Calculated properties

In_Hf defect near the interface between amorphous HfO<sub>2</sub> and the amorphous InGa<sub>3</sub>Zn<sub>2</sub>O<sub>8</sub> beneath it, 6-coordinated site (all O) in amorphous HfO<sub>2</sub>, 1.8 Å away from interface 1 | HISS (remark: one site in one model; involves a charge at which the stack's own anions bond to each other; the same calculation in HSE06 missed its lab check) | effective correlation energy U_eff at charge state 0: -0.56 eV
Si on Hf's site near the interface of monoclinic HfO2(001) on amorphous SiO2, in monoclinic HfO<sub>2</sub>, 0.4 Å from interface 2, at a 7-O coordinated site | HISS (remark: one site in one model; includes a wider rearrangement of the stack; involves a charge at which the stack's own anions bond to each other; the same calculation in HSE06 missed its lab check) | effective correlation energy U_eff at charge state +1: -0.64 eV
interstitial H near the interface of SiO2 on relaxed Si0.25Ge0.75(001), 0.6 Å from interface 2 inside Si<sub>0.25</sub>Ge<sub>0.75</sub>, charge-dependent bonding: 2 Si at +1, 1 Si at -1 | TASK (remark: one site in one model; its rebonding leaves an atom further out short of a bond; the same calculation in HSE06 missed its lab check) | effective correlation energy U_eff at charge state 0: -0.55 eV
Al-vacancy defect near the interface of pseudomorphically strained Al<sub>0.5</sub>Ga<sub>0.5</sub>N on GaN(0001), Al<sub>0.5</sub>Ga<sub>0.5</sub>N side of interface 2, which is the N-polar (000-1) face of GaN, 1.0 Å in, 4 N nearest neighbours | r2SCAN (remark: one site in one model; the same calculation in HSE06 missed its lab check) | effective correlation energy U_eff at charge state -1: 0.43 eV | effective correlation energy U_eff at charge state -2: 0.33 eV